Calculated properties

When Cu3O4Ti (010) (space group Cm) (7.3 Å thin film) is calculated with MACE-MPA-0 (machine-learned potential), the surface energy per unit area is 0.5 J/m². We ran DFT-PBEsol on the (001) surface of VO (space group P4/nmm) (4.5 Å film) and found that its surface energy per unit area is 2.0 J/m². We ran DFT-HSE06 on FeNi6Pt2 (001) (space group C2/m) (21.6 Å thin film) (remark: doubtful: it includes the strain energy of another functional's geometry) and found that its surface energy per unit area is 1.6 J/m². When the (110) surface of MgTiIrAl (space group F-43m) (4.4 Å film) is calculated with PET-OMAD-S (machine-learned potential), the surface energy per unit area is 1.5 J/m². When the (110) surface of Mg2AuAg (space group Fm-3m) (13.9 Å film) is calculated with WC (remark: doubtful: it includes the strain energy of another functional's geometry), the surface energy per unit area is 1.0 J/m². We ran vdW-DF3-opt1 on In4Sc4Y5 (101) (space group I4/m) (13.2 Å thin film) (remark: doubtful: it includes the strain energy of another functional's geometry) and found that its surface energy per unit area is 1.4 J/m². We ran DFT-r2SCAN on the (111) surface of Ta2Co6B (space group Fm-3m) (16.9 Å film) (remark: doubtful) and found that its surface energy per unit area is 2.6 J/m². When Pd7V5 (100) (space group C2/m) (12.2 Å thin film) is calculated with TM (remark: doubtful: it includes the strain energy of another functional's geometry), the surface energy per unit area is 2.6 J/m².